First-principles data

LaGaSi [P-6m2]
functional: PET-OMat-S (machine-learned potential)
volume: 22.5 Å^3/atom

VTiCSi [P-3m1, no. 164]
functional: optB88-vdW
volume: 12.2 Å^3/atom

Al3CoTi2 [R-3m, no. 166]
functional: HSE06
volume: 14.5 Å^3/atom

BaPtGaSn2 [Fmm2]
functional: OFR2
volume: 24.6 Å^3/atom